Ba2Zn2SiSn (space group P-6m2) was studied in PET-OMAD-S (machine-learned potential), where its stiffness matrix element C44 equals 27.02 GPa, its VRH Poisson's ratio equals 0.227, its longitudinal wave speed c_L in a polycrystal equals 3.772 km s⁻¹, its transverse elastic wave velocity in the polycrystal equals 2.242 km s⁻¹ and its elastic Debye temperature θ_D equals 242.6 K.
MgPbP2 (space group I-42d) was studied in PET-OMat-S+D3(BJ) (machine-learned potential), where its stiffness matrix element C44 equals 28.83 GPa, its highest zone-center phonon frequency of the computed cell equals 364.4 cm^-1, its VRH Poisson's ratio equals 0.334, its longitudinal wave speed c_L in a polycrystal equals 4.085 km s⁻¹, its transverse elastic wave velocity in the polycrystal equals 2.039 km s⁻¹ and its elastic Debye temperature θ_D equals 229.7 K.
Ti2TaMo2 (space group R-3m) was studied in MACE-MPA-0 (machine-learned potential), where its stiffness matrix element C44 equals 78.40 GPa, its VRH Poisson's ratio equals 0.343, its longitudinal wave speed c_L in a polycrystal equals 5.417 km s⁻¹, its transverse elastic wave velocity in the polycrystal equals 2.648 km s⁻¹ and its elastic Debye temperature θ_D equals 348.5 K.
Within r2SCAN, Mg2CdHgTe4 (space group I-4) is found to have a stiffness matrix element C44 of 19.37 GPa, a VRH Poisson's ratio of 0.342, a longitudinal wave speed c_L in a polycrystal of 3.304 km s⁻¹, a transverse elastic wave velocity in the polycrystal of 1.618 km s⁻¹ and an elastic Debye temperature θ_D of 166.2 K.